## TiMoP2 (Imm2, no. 44), (010) facet, 9.8 Å film
PBEsol results
work function φ: 4.66 eV

## TiGaSb (Fdd2, no. 43), (100) facet, 3.9 Å film
rev-vdW-DF2 results
work function φ: 4.59 eV

## HfNiGeSi (P21/m, no. 11), (010) facet, 7.3 Å film
PBE results
work function φ: 4.39 eV

## Pt2GeSi (Pmn21, no. 31), (100) facet, 3.6 Å film
LDA results
work function φ: 5.05 eV

## TaNbP2 (Imm2, no. 44), (100) facet, 5.0 Å film
r2SCAN results
work function φ: 4.62 eV

## RuSe2 (Pnnm, no. 58), (100) facet, 7.4 Å film
PBEsol results
work function φ: 4.91 eV

## HfZrO4, (001) film, about 7 Å thick ({100} on the underlying tetragonal axes), with Se for the outermost O
revTPSS results
remark: doubtful
work function φ: 3.96 eV

## TaNb2C3 (I4/mmm, no. 139), (001) facet, 6.7 Å film
PBE results
work function φ: 3.38 eV

## CaHfIrZn (F-43m, no. 216), (110) facet, 4.7 Å film
PBEsol results
work function φ: 3.07 eV

## VOBr, sheet
rev-vdW-DF2 results
work function φ: 5.12 eV

## Co2NiSi6 (I4/mmm), (100) surface, 7.6 Å film
PBE results
work function φ: 4.99 eV

## TaNbN2 (P-6m2, no. 187), (11-20) facet, 5.9 Å film
r2SCAN+SOC results
work function φ: 3.91 eV